## tetragonal BaMgAl in I4/mmm, No. 139
PET-OMAD-S (machine-learned potential) results
formation energy from the elements: -0.11 eV/atom

## orthorhombic Sc$_5$InN$_6$ in Pmmm, No. 47
PET-OMAD-S (machine-learned potential) results
formation energy from the elements: -1.70 eV/atom

## MnRhF6 in R-3
BLYP results
remark: not the ground state; doubtful: it includes the strain energy of another functional's geometry
formation energy from the elements: -2.13 eV/atom

## rhombohedral ordered Mg$_{0.25}$Hg$_{0.75}$Se$_{0.25}$Te$_{0.75}$ in R3m, No. 160
MS-B86bl results
formation energy from the elements: -0.39 eV/atom

## orthorhombic BaGaSi in Pmmm, No. 47
r2SCAN+SOC results
formation energy from the elements: -0.56 eV/atom

## tetragonal NaCa$_2$AlS$_4$ in I$\bar{4}$2m, No. 121
DFT (r2SCAN) results
formation energy from the elements: -1.80 eV/atom

## Ta5W2 in R-3m
hybrid DFT (HSE06) results
formation energy from the elements: -0.07 eV/atom

## Hf5ZrC2 in C2/m
MACE-MPA-0 (machine-learned potential) results
formation energy from the elements: -0.45 eV/atom

## TaNiCo4 in F-43m
RPA@PBEsol results
remark: doubtful: it includes the strain energy of another functional's geometry
formation energy from the elements: -0.04 eV/atom

## rhombohedral Ag$_3$SbSe$_3$ in R3c, No. 161
hybrid DFT (HSE06) results
formation energy from the elements: -0.22 eV/atom

## tetragonal Zn$_5$OSe$_4$ in I$\bar{4}$m2, No. 119
DFT-LDA results
formation energy from the elements: -0.79 eV/atom

## Cu6AlGa in P-6m2
PET-MAD-S 1.6 (machine-learned potential) results
formation energy from the elements: -0.16 eV/atom

## cubic CaLaZnIn in F$\bar{4}$3m, No. 216
DFT (r2SCAN) results
formation energy from the elements: -0.48 eV/atom

## tetragonal La$_3$Zn$_2$Ga in P4/mmm, No. 123
optB88-vdW results
remark: doubtful: it includes the strain energy of another functional's geometry
formation energy from the elements: -0.43 eV/atom

## monoclinic RuBiSe in P2$_1$/c, No. 14
vdW-DF3-opt1 results
remark: doubtful: it includes the strain energy of another functional's geometry
formation energy from the elements: -0.25 eV/atom

## trigonal Sn$_2$Bi$_2$STe$_4$ in P$\bar{3}$m1, No. 164
hybrid DFT (HSE06) results
remark: doubtful: it includes the strain energy of another functional's geometry
formation energy from the elements: -0.27 eV/atom

## orthorhombic Zr$_2$Ni$_2$Ga in Cmmm, No. 65
hybrid DFT (HSE06) results
remark: doubtful: it includes the strain energy of another functional's geometry
formation energy from the elements: -0.55 eV/atom

## monoclinic HfNb$_2$MoC$_4$ in P2/m, No. 10
DFT (PBEsol) results
formation energy from the elements: -0.56 eV/atom

## HfThI8 in I-4m2
r2SCAN+D3(BJ)+SOC results
remark: doubtful: it includes the strain energy of another functional's geometry
formation energy from the elements: -1.38 eV/atom

## tetragonal Cs$_4$TlBr$_5$ in I4, No. 79
LAK results
remark: doubtful: it includes the strain energy of another functional's geometry
formation energy from the elements: -1.96 eV/atom

## Bi2Sn3P6 in R3m
DFT-LDA results
remark: doubtful: it includes the strain energy of another functional's geometry
formation energy from the elements: 0.04 eV/atom

## cubic Co$_3$RhSi$_8$ in Pm$\bar{3}$m, No. 221
DFT (r2SCAN) results
formation energy from the elements: -0.43 eV/atom

## rhombohedral KAg$_2$RhF$_6$ in R$\bar{3}$, No. 148
MS2 results
remark: doubtful: it includes the strain energy of another functional's geometry
formation energy from the elements: -1.61 eV/atom

## GaBP2 in Pmc21
MS1 results
formation energy from the elements: -0.29 eV/atom

## Sc2Ag4Cu2B in I4/mmm
DFT (r2SCAN) results
formation energy from the elements: 0.11 eV/atom

## ScAuC2 in Amm2
DFT (r2SCAN) results
formation energy from the elements: 0.24 eV/atom

## tetragonal ordered Ga$_{0.5}$Al$_{0.5}$Bi in I$\bar{4}$2d, No. 122
r2SCAN+D4 results
formation energy from the elements: 0.01 eV/atom

## tetragonal Ti$_2$TaAl$_5$ in I4/mmm, No. 139
DFT (PBEsol) results
formation energy from the elements: -0.34 eV/atom

## tetragonal CuAlSnTe$_4$ in I$\bar{4}$, No. 82
hybrid DFT (HSE06) results
formation energy from the elements: -0.37 eV/atom

## orthorhombic Hf$_4$PtZn in Cmmm, No. 65
MACE-MPA-0 (machine-learned potential) results
formation energy from the elements: -0.46 eV/atom

## CaMg2S3 in Immm
DFT (PBEsol) results
formation energy from the elements: -1.71 eV/atom

## trigonal W$_3$VSi$_2$C$_6$ in P3m1, No. 156
DFT (r2SCAN) results
formation energy from the elements: 0.25 eV/atom